Sr20Ta8O39 (P1, triclinic) / r²SCAN / states at the Fermi level 0.068 per eV per atom
ordered YGa4.5Al0.5 (P4/mmm, tetragonal) / r²SCAN / states at the Fermi level 0.38 per eV per atom
C6H8IN3O2 (P-1, triclinic) / r2SCAN+rVV10 / nearest neighbours (C–H) 1.08 Å / nearest neighbours (O–N) 1.24 Å / nearest neighbours (C–N) 1.34 Å / nearest neighbours (C–I) 2.16 Å
HfZrPd (P4/nmm) / r²SCAN / mean Bader charge (Pd) -1.52 e
Mn7C3 (Pnma, orthorhombic) / r²SCAN / largest spin moment within a sphere 3.10 μB / best other order less best altermagnet -87 meV per magnetic atom
NbH (niobium monohydride) (Cccm, orthorhombic) / r²SCAN / mean Bader basin volume (Nb) 16.0 Å³ / mean Bader basin volume (H) 4.8 Å³
MnRh6Ga (P4/mmm, tetragonal) / r²SCAN / quadrupole coupling size (Ga) 1.37 MHz / highest NQR line (Ga) 0.683 MHz
Fe2CrAl (P4/mmm, tetragonal) / r²SCAN / calculated band gap 0.00 eV
Na3InPa2Te6 (C2/m, monoclinic) / r2SCAN+rVV10 / hole mass (at 2° from c) 0.62 m_e / hole mass (along b) 0.88 m_e / hole mass (at 2° from the normal to the bc plane) 9.5 m_e
Rb2NaIrCl6 (P-3m1, trigonal) / r2SCAN+rVV10 / distance to the next valence band 0.00 eV
Cu2O3 (Cmmm) / r²SCAN / absorption of a small sphere in water (400 to 700 nm) 23 μm²/μm³ / absorption of a small sphere in water (700 to 1350 nm) 7.5 μm²/μm³
Y4Pd3Si (Pmm2) / r²SCAN (remark: metallic, and in good metals electrons carry most of the heat) / bulk over shear modulus 3.28 / longitudinal sound speed 4.38 km/s / transverse sound speed 2.04 km/s / mean sound speed 2.29 km/s / Debye temperature 242 K / minimum lattice thermal conductivity 0.59 W/(m K)